Computed values

AgCu in P3m1 was studied in EAM (force field), where its lowest optical phonon frequency at Γ (imaginary shown as negative) equals 58.13 cm⁻¹.

Within PBEsol, Ga2AlAs2Sb in Pmn21 is found to have a lowest optical phonon frequency at Γ (imaginary shown as negative) of 44.50 cm⁻¹.

SnCuAg in I4/mmm was studied in PBEsol, where its lowest optical phonon frequency at Γ (imaginary shown as negative) equals 66.28 cm⁻¹.

Within MACE-MPA-0 (machine-learned potential), HgAg2SiTe4 in I-42m is found to have a lowest optical phonon frequency at Γ (imaginary shown as negative) of 30.05 cm⁻¹.

NbTa2Ge6 in C222 was studied in PET-OMAD-S (machine-learned potential), where its lowest optical phonon frequency at Γ (imaginary shown as negative) equals 101.3 cm⁻¹.

ordered Ta0.5Nb0.5N in P-6m2 was studied in PBEsol, where its lowest optical phonon frequency at Γ (imaginary shown as negative) equals 150.8 cm⁻¹.

Within SevenNet-0+D3(BJ) (machine-learned potential), WCu2P2Cl2 in Fmm2 is found to have a lowest optical phonon frequency at Γ (imaginary shown as negative) of 48.66 cm⁻¹.

CdZrN2 in R-3m was studied in PET-MAD-S 1.6 (machine-learned potential), where its lowest optical phonon frequency at Γ (imaginary shown as negative) equals 90.92 cm⁻¹.

ordered Cd0.25Hg0.25Zn0.5S in P3m1 was studied in Stillinger-Weber (force field), where its lowest optical phonon frequency at Γ (imaginary shown as negative) equals 53.05 cm⁻¹.

graphite (carbon) in P63/mmc was studied in rev-vdW-DF2, where its lowest optical phonon frequency at Γ (imaginary shown as negative) equals 46.48 cm⁻¹.

Within PBE+D3(BJ), BiSbSeTe2 in R3m is found to have a lowest optical phonon frequency at Γ (imaginary shown as negative) of 44.86 cm⁻¹.

Within MACE-MPA-0 (machine-learned potential), Zn3Mg4O7 in C2/m is found to have a lowest optical phonon frequency at Γ (imaginary shown as negative) of 128.1 cm⁻¹.